DFT results

Compound & System & Theory & Remark & Result \\
\hline
substitutional Rh on the W site in amorphous W₃₆Si₁₄N₅₀ & mean over sites & PBEsol on r²SCAN geometries & not checked against measurements; a learned potential made the glass; other atoms move most in some hops; the glass settled further at some sites; sites were chosen for an easy hop of the host's atom & barrier to hop into a neighbouring W vacancy 1.18 eV \\
Cu on W's site in amorphous Ru46W28N26 & mean over sites & RPBE on r²SCAN geometries & not checked against measurements; a learned potential made the glass; some hops end in hardly any well; only 2 sites gave a value; sites were chosen for an easy hop of the host's atom & barrier to hop into a neighbouring W vacancy 0.61 eV; activation energy of the vacancy hop relative to W's own (barrier difference less binding) -0.52 eV \\
Y on W's site in amorphous WN & mean over sites & PBEsol on r²SCAN geometries & not checked against measurements; a learned potential made the glass; only 2 sites gave a value; sites were chosen for an easy hop of the host's atom & barrier to hop into a neighbouring W vacancy 0.34 eV; activation energy of the vacancy hop relative to W's own (barrier difference less binding) -1.22 eV \\
substitutional Sn on the W site in amorphous W₄N & mean over sites & DFT (r2SCAN) & not checked against measurements; a learned potential made the glass; only 1 site gave a value; sites were chosen for an easy hop of the host's atom & barrier to hop into a neighbouring W vacancy 0.50 eV; activation energy of the vacancy hop relative to W's own (barrier difference less binding) -1.65 eV \\
substitutional Na on the W site in amorphous W₂C & mean over sites & PBEsol on r²SCAN geometries & not checked against measurements; a learned potential made the glass; some hops end in hardly any well; only 2 sites gave a value; sites were chosen for an easy hop of the host's atom & barrier to hop into a neighbouring W vacancy 0.17 eV; activation energy of the vacancy hop relative to W's own (barrier difference less binding) -0.51 eV \\
substitutional Ir on the W site in amorphous W₂N & mean over sites & DFT (r2SCAN) & not checked against measurements; a learned potential made the glass; some hops end in hardly any well; sites were chosen for an easy hop of the host's atom & barrier to hop into a neighbouring W vacancy 1.64 eV \\
Ge on W's site in amorphous W2N & mean over sites & DFT (r2SCAN) & not checked against measurements; a learned potential made the glass; some hops end in hardly any well; only 1 site gave a value; sites were chosen for an easy hop of the host's atom & barrier to hop into a neighbouring W vacancy 2.49 eV; activation energy of the vacancy hop relative to W's own (barrier difference less binding) -0.67 eV \\
substitutional Na on the W site in amorphous WN & mean over sites & DFT (r2SCAN) & not checked against measurements; a learned potential made the glass; only 1 site gave a value; sites were chosen for an easy hop of the host's atom & barrier to hop into a neighbouring W vacancy 0.15 eV; activation energy of the vacancy hop relative to W's own (barrier difference less binding) -1.24 eV \\